First-principles data

1. amorphous InGaZnO4 (a-InGaZnO4), Ga atom (bonded to 4 O; 3.05 Å from the defect) at interstitial H (charge -1; as H on metal; nearest metals Ga at 1.8 Å, In at 2.0 Å, Ga at 2.9 Å, In at 2.9 Å and In at 3.0 Å): r2SCAN meta-GGA (remark: not checked against measurements; a learned potential made the glass; usually not the lowest form at this charge; without the cell's charged background, about 0.2 eV higher per unit of positive charge; with the core hole its sign may differ) initial-state gallium 1s core-electron binding energy minus its mean value in the film without defects 0.00 eV, defect-induced initial-state shift in the Ga 1s binding energy of the same atom 0.08 eV